Computed values

rhombohedral Cs3InF4 (R3m) / EV93 / average electron effective mass: 0.71 m0
monoclinic Na2CN2 (disodium cyanamide) (C2/m) / LDA / average electron effective mass: 0.75 m0
monoclinic Rh2BiAsS2 (P21) / PBEsol / average electron effective mass: 0.61 m0
In5Ga2ScN8 (P3m1) / AK13 / average electron effective mass: 0.19 m0
ordered Sb2S1.5Se1.5, freestanding sheet / r2SCAN / average electron effective mass: 0.24 m0
trigonal Pb5CdSeTe5 (P3m1), under biaxial strain of -2.4% in the (0001) plane / HSE06 / average electron effective mass: 0.22 m0
rhombohedral SrB2PtO6 (R-3) / mBJ / average electron effective mass: 2.16 m0
Zn2Ga3AlO8 (R-3m) / mBJ / average electron effective mass: 0.36 m0